Computed values

[rev-vdW-DF2] reaction CH3N(CH3)CHC(CH2)O(a) → CH3N(CH2)CHC(CH2)O(a) + H(a) on δ-Ni2Si(100), Ni termination, b < a < c axis convention: r(C···H) of the scissile bond in the transition structure = 1.64 Å, TS imaginary mode frequency with a frozen slab (absolute value) = 844 cm⁻¹, q_ads(TS), net Bader charge = -0.83 e, ZPE correction to Ea,fwd = -0.16 eV
[r2SCAN+rVV10] layered hexagonal phase of AlN containing calcium at 8.33% and titanium at 8.33% of the cation sites, constrained to stay flat, stress-free, one quasi-random Al40Ca4Ti4N48 cell: effective coordination number of Al = 4.5, mean interatomic distance from Al to its bonded neighbors = 1.959 Å, effective coordination number of Ca = 5.0, mean interatomic distance from Ca to its bonded neighbors = 2.208 Å, effective coordination number of Ti = 4.8, mean interatomic distance from Ti to its bonded neighbors = 1.991 Å
[HSE06] interstitial H near the interface of amorphous Al2O3 on β-Ga2O3(-201), 4.0 Å into the β-Ga2O3 from interface 2, bonded to 1 O at charge +1, bonded to 2 Ga at charge -1, Fermi level at the VBM of β-Ga2O3, against H2 molecules (remark: one site in one model; not checked against measurements): formation energy (q = +1) = -3.26 eV, formation energy (q = -1) = 5.46 eV
[CCSD(T)//ωB97X-D3(BJ)] gas-phase ion-pair formation e⁻ + AlBr3(SMe2) → AlBr3⁻ + Me2S⁺ + e⁻ (remark: not checked against measurements): thermochemical onset at 0 K = 8.36 eV
[r2SCAN+rVV10] bare Ag(111), etch step NF3(g) → F (on 3 Ag) + NF2 (near the surface, with no covalent bond to it) (NF3 breaking its N-F bond), 1.15 nm² cell (remark: a structure isn't fully relaxed): net Bader charge on the reacting N atom at the saddle point = 0.79 e, net Bader charge on the reacting F atom at the saddle point = -0.44 e
[r2SCAN+rVV10] Si dangling bond with three Si back-bonds in the near-interface region of Si(001) covered by HfSiO4, 0.6 Å into the Si from interface 1, the upper (001) face of Si against HfSiO4, total charge 0, reaction: Si• + H2 → Si-H + H (remark: one path at one site in one model; the released atom ends up bonded, not free; the products have a lower arrangement; the same calculation in HSE06 missed its lab check): barrier height for the reverse reaction = 0.05 eV, reaction energy ΔEr (EFS − EIS) = 0.98 eV
[r2SCAN+rVV10//rev-vdW-DF2] surface reaction MoCl5(ads) + H(ads) → MoCl4(ads) + HCl(ads) on Mo/N-terminated β-Mo2N(001) (remark: the same calculation in rev-vdW-DF2 missed its lab check; may include the slab's own magnetism; only an estimate, as no saddle converged; further bonds break past the saddle): activation energy Ea (reference: reactants adsorbed separately) = 1.93 eV
[r2SCAN-D4/SMD//B3LYP-D4 with 12 explicit outer waters] the aqueous half-reaction [Fe(NH3)6]³⁺ + e⁻ ⇌ [Fe(NH3)6]²⁺ (remark: the method's mean absolute error on like measurements is 0.30 V): standard potential E° vs. SHE = 0.24 V
[r2SCAN on r2SCAN+rVV10 geometries] Si27C18O45H54 model of porous organosilicate glass (SiCOH) with two methyls for every three silicon atoms, reaction Si-O + HBr → Si-Br + H-O of one molecule with one Si-O bond, lowest found in a search over such bonds (remark: the same calculation in r2SCAN+rVV10 missed its lab check on reaction energies; the glass is a bond-switching model): energy change on reaction, starting from the free gas and the gas-free glass (negative when favoured) = -0.01 eV
[HSE06] Mg-Zr co-doped wurtzite GaN with 25% Mg and 25% Zr on the cation sites, stress-free, one quasi-random Ga24Mg12Zr12N48 cell, single domain (remark: not checked against measurements): elastic modulus C11 = 256 GPa, elastic modulus C12 = 127 GPa, elastic modulus C13 = 113 GPa, elastic modulus C33 = 172 GPa, elastic modulus C44 = 78 GPa
[r2SCAN+rVV10] silicon-rich a-SiN:H ([H] = 13 at.%, cell composition Si52N56H16), reaction Si-N + HF → Si-F + H-N of one molecule with one Si-N bond, at one 1.85 Å bond picked for a low transition state, with the attacked Si bonded to 4 N, and the leaving N to 3 Si at angles of 110° and 131° to the bond (remark: this method missed its lab check on reaction energies; the glass is a bond-switching model; the molecule splits at another bond first): energy change on reaction, starting from the free gas and the gas-free glass (negative when favoured) = -1.69 eV
[PBEsol ΔSCF on r2SCAN geometries] monoclinic HfO2 [P21/c], Sn on Hf's site, charge -2, atom: O with 3 Hf at 2.10 to 2.16 Å and 1 Sn at 2.60 Å, 2.6 Å from the defect (remark: such values missed their lab check): O 1s binding energy shift with respect to the corresponding site in the pristine bulk = -0.97 eV, O 1s XPS chemical shift vs. the mean of all oxygen sites in the defect-free crystal = -0.73 eV
[CCSD(T)//ωB97X-D3(BJ)] gas-phase dissociative electron attachment e⁻ + Te(NH2)(NEtMe) → Te(NEtMe) + NH2⁻ (remark: not checked against measurements): thermochemical onset at 0 K = 1.51 eV
[r2SCAN] low-density a-InGaZnO4 model with ρ = 5.24 g·cm⁻³, O atom (bonded to 3 In and 1 Zn; 3.90 Å from the defect) at an O vacancy (charge +2; the missing O was bonded to 2 In, 1 Ga and 1 Zn; nearest metals Zn at 1.9 Å, Ga at 2.0 Å, In at 2.3 Å, In at 3.1 Å and In at 3.6 Å) (remark: such values missed their lab check; a learned potential made the glass; includes a lasting rearrangement of the glass): ¹⁷O quadrupole coupling constant (C_Q) = 2.34 MHz, EFG asymmetry parameter η = 0.45
[PBEsol on rescaled r2SCAN geometries] Cu [Fm-3m], Cl-F pair (Cl on Cu's site and F on Cu's site), 108-site supercell, 2.67 Å apart, on lattice sites 2.53 Å apart, sharing no host neighbours (remark: the same calculation in r2SCAN missed its lab check on indium's pairs in Cu and Ag): binding energy (positive for attraction) = 0.718 eV
[r2SCAN+rVV10] fluorinated α-Al2O3 (0001) surface with an F coverage of 15.3 nm⁻², top Al atom (originally bonded to 3 O and 3 F) carrying 1 CH3COO (the surface has 1 F fewer), 1.37 nm² cell: Bader charge on Al = 2.61 e, total Bader charge on the ligands = -0.84 e, Δz of the Al atom (positive outward) = 0.05 Å, shortest bond length between the Al atom and the surface = 1.76 Å, number of surface bonds retained by the Al atom = 5
[binary-encounter-Bethe (BEB) theory on Hartree-Fock orbitals with an ωB97M-V threshold] gaseous RhCp(CO), name: carbonyl(cyclopentadienyl)rhodium (remark: not checked against measurements; Hartree-Fock's electronic state may differ from DFT's; a ground state's spin is unsure): total electron-impact ionization cross section at 8 eV = 0.260 Å², total electron-impact ionization cross section at 10 eV = 0.856 Å², total electron-impact ionization cross section at 12 eV = 1.79 Å², total electron-impact ionization cross section at 15 eV = 3.54 Å², total electron-impact ionization cross section at 20 eV = 7.07 Å², total electron-impact ionization cross section at 30 eV = 12.7 Å²
[PBEsol] polar orthorhombic (Pca21) HfO2 with Be on 3.12% of the cation sites and compensating vacancies on 1.56% of the O sites, (001) film at +2% biaxial strain, one quasi-random Hf31BeO63 cell (remark: not checked against measurements): calculated bandgap (counting any defect levels) = 3.73 eV
[PBE0-D3(BJ)//ωB97X-D3(BJ)] the gas-phase dissociative ionization e⁻ + HfCl2(NEt2) → HfCl(NEt2) + Cl⁺ + 2 e⁻ (remark: not checked against measurements; the spin-orbit correction may lower a closed shell slightly too much): thermochemical onset at 0 K = 18.24 eV
[optB88-vdW//rev-vdW-DF2] ScI adsorbed on the Al/Sc-terminated (111) surface of Al3Sc precovered with Al at 13.8 nm⁻², 1.16 nm² cell (remark: the same calculation in rev-vdW-DF2 missed its lab check on clean surfaces): formation energy relative to Sc(s), HI(g) and H2(g) = -2.03 eV, weakening of adsorption relative to the clean surface (positive if weaker) = 0.37 eV
[r2SCAN] silicon dioxide [P3121, trigonal], α-quartz structure, in tension along [2-1-10], other stresses relaxed (remark: past the first instability in r2SCAN): smallest silicon–oxygen separation at maximum stress between atoms that were neighbours at zero strain = 1.62 Å, largest separation of initially neighbouring silicon and oxygen atoms at the highest stress reached = 1.85 Å
[RPBE//rev-vdW-DF2] Al3Ti [I4/mmm], (110) surface, outer planes as cut: AlTi/Al2/AlTi/Al2 at depths of 0.0/1.4/2.7/4.1 Å, axes: 3.8 × 3.8 × 8.6 Å (remark: not checked against measurements): electron work function = 4.00 eV
[r2SCAN] amorphous In-Ga-Zn oxide (In:Ga:Zn = 2:1:1), In atom (bonded to 6 O at 2.16 to 2.29 Å), defect-free, quenched sample 2 (remark: such values missed their lab check, which had only other elements; a learned potential made the glass): QCC C_Q for In-115 = 133 MHz, EFG asymmetry parameter η = 0.68
[PBEsol] (2×1)-reconstructed Si0.5Ge0.5(100) surface with each dimer atom capped by a single H, band of the Si-H stretch of SiH bonded to three Ge (mixed with the Si-H stretch of SiH bonded to two Ge and Si; one mode per cell), 1.2 nm² cell (remark: not checked against measurements; one random arrangement of the alloy): IR intensity per cell from the dynamic dipole normal to the surface = 0.3 km/mol
[LDA] Dy-doped rocksalt GaN with 25% of the cation sites substituted, stress-free, one quasi-random Ga36Dy12N48 cell (remark: not checked against measurements): unit-cell parameter a = 4.438 Å
[ωB97M-V/SMD//B3LYP-D4] Hf-O bond breaking by HCl(aq) in HfO2 modeled as a Hf(OH)3-OHf(OH)3 cluster, 3 further explicit waters, etchant at 1 mol/L, its parts already together, a path on which the metal first binds the new group (remark: this method missed its lab check; the metal has fewer neighbors than in many solids, so may react far more easily than its film; the metal may hold too few waters; ωB97M-V's barriers on metals are below measured ones; forms with a further bridge, which can be much lower, were left out): gas-phase ΔEel part of the activation Gibbs energy at 25 °C = 90.7 kJ mol⁻¹, continuum solvation contribution to the Gibbs energy of activation at 25 °C = -31.8 kJ mol⁻¹, zero-point energy contribution to the Gibbs free energy of activation at 25 °C = -3.0 kJ mol⁻¹, thermal enthalpy component of the free energy barrier at 25 °C = -2.0 kJ mol⁻¹, entropic contribution (−TΔS‡) to the Gibbs free energy of activation at 25 °C = 3.2 kJ mol⁻¹
[r2SCAN] amorphous indium gallium zinc oxide with an atomic ratio of In:Ga:Zn = 4:1:1, O atom (bonded to 3 In and 1 Ga; 2.63 Å from the defect) at interstitial H (charge +1; as a hydroxyl; nearest metals Zn at 2.4 Å, In at 2.5 Å, In at 2.6 Å, In at 2.7 Å and In at 2.7 Å) (remark: such values missed their lab check; a learned potential made the glass): ¹⁷O quadrupole coupling constant (C_Q) = 2.76 MHz, EFG asymmetry parameter η = 0.72
[HSE06+D3(BJ)] O DB (two Al backbonds) + H near the a-Al2O3/ML-MoS2 interface, 2.0 Å into the amorphous Al2O3 from interface 2 (remark: one site in one model; the defect moves or rebonds away from this site; a lower structure may be missing; a lower state of another sort isn't counted; not checked against measurements): binding energy (positive if bound) relative to a free H atom (Fermi level at the VBM of monolayer MoS2) = 4.97 eV
[RPBE//rev-vdW-DF2] reaction H2O(a) → OH(a) + H(a) on RhSi(011) in the MnP structure with Si termination (axes b < a < c): activation energy from the adsorbed reactant = 0.37 eV, transition-state energy referenced to the vapour-phase reactant = 0.10 eV
[harmonic transition-state theory on RPBE//rev-vdW-DF2] elementary step cyclo[C(CH2CH3)CH2CH2CH2CH]_ads → cyclo[C(CH2CH3)CH2CH2CHCH]_ads + H_ads at the Si-terminated CoSi2(111) surface (remark: the reactant is unbound in this method, so this means little): log10 of the forward rate constant in s⁻¹ at 200 °C = 1.3, log10 of the forward rate constant in s⁻¹ at 300 °C = 3.1, log10 of the forward rate constant in s⁻¹ at 400 °C = 4.5
[r2SCAN ΔSCF] amorphous indium gallium zinc oxide with an atomic ratio of In:Ga:Zn = 1:3:2, In atom (neighbours O at 2.02, 2.08 and 2.11 Å; H at 1.82 Å; nearest metal Ga at 2.96 Å; 1.82 Å from the defect) at an O vacancy holding one H (charge +1; as H on metal; the missing O was bonded to 2 In, 1 Ga and 1 Zn; nearest metals In at 2.1 Å, In at 2.2 Å, Ga at 2.2 Å, Zn at 2.6 Å and Zn at 3.6 Å) (remark: not checked against measurements; a learned potential made the glass; without the cell's charged background, about 0.2 eV higher per unit of positive charge): In 3d core-level shift (CLS) from the mean In binding energy in the pristine film = 0.47 eV
[CCSD(T)//ωB97X-D3(BJ)] gaseous ZrF4, name: zirconium tetrafluoride (remark: not checked against measurements): IP_ad = 14.13 eV, EA_ad = 0.55 eV, negative-ion vertical detachment energy = 1.84 eV